DFT results

formula  case  method  remark  relaxation volume in charge state +1 with the Fermi level at the valence band maximum [Å³]  ΔV$_{rel}$ (q = +1, E$_F$ = E$_C$) [Å³]  dΔE_f/dε for (001) in-plane biaxial strain (positive in tension), q = +1, ε$_F$ = 0 at the VBM [meV/%]  strain coefficient of the formation energy for uniaxial stress along [100], tension positive, charge state q = +1, E$_F$ = VBM [meV/%]
monoclinic Ga$_2$O$_3$  sulfur-zinc pair (SO–ZnGa), global-minimum configuration found for each charge state  r2SCAN  not checked against measurements  12.0  19.2  -130  17